DFT results

At the PBE+D3(BJ) level, NaSb [P63/mmc] shows a formation energy per atom of 0.38 eV per atom. As measured, NaSb (monoclinic, P21/c) has a formation enthalpy of -15.8 kcal/mol (298 K).
At the PBEsol level, Mo3Nb3CN5 [P4mm] shows a formation energy per atom of -0.75 eV per atom.
At the PET-OMat-S (machine-learned potential) level, ordered NiGe0.5Si0.5 [P21] shows a formation energy per atom of -0.26 eV per atom.
At the PBEsol level, CdMnSSe [Cm] shows a formation energy per atom of -0.45 eV per atom.
According to PBE+D4, Sb2S3 [C2/m] has a formation energy per atom of -0.32 eV per atom. In experiments on Sb2S3 (orange), the formation enthalpy is -147.3 kJ/mol.
According to PBE, Ir4CoCu4Al7 [Cmm2] (remark: doubtful: it includes the strain energy of another functional's geometry) has a formation energy per atom of -0.49 eV per atom.
According to PBEsol, fluorite-type Al2Cu has a formation energy per atom of -0.18 eV per atom. When Al2Cu (I4/mcm) is measured, the formation enthalpy is -0.141 eV/atom (298 K).
At the PBE+D3(BJ) level, GaTe [R3m] shows a formation energy per atom of -0.31 eV per atom. Measurements on GaTe (C2/m) find a formation enthalpy of -78.8 kJ/mol (298 K, calorimetry).
At the LDA level, Sc4YN5 [R-3m] shows a formation energy per atom of -2.24 eV per atom.
At the PET-OMat-S (machine-learned potential) level, AlC2N [Pmm2] shows a formation energy per atom of 0.37 eV per atom.
According to PBEsol, MgCuO2 [P-6m2] has a formation energy per atom of -1.60 eV per atom.
At the PET-OMat-S (machine-learned potential) level, wurtzite BP shows a formation energy per atom of -0.41 eV per atom. When BP (cubic, F-43m) is measured, the formation enthalpy is -29 kcal/mol, or -0.629 eV/atom (295 K, from violet phosphorus).
At the PBE+U level, Li4Ag2Mn2O7 [C2] shows a formation energy per atom of -1.64 eV per atom.
According to LDA, Cu3CSe [Pmmm] has a formation energy per atom of 0.54 eV per atom.
At the PET-MAD-S 1.6 (machine-learned potential) level, ZnN4H8Br2 [C2/m] shows a formation energy per atom of -0.39 eV per atom.
According to PBE+D3(BJ), ZrSnS3Se [P3m1] has a formation energy per atom of -1.02 eV per atom.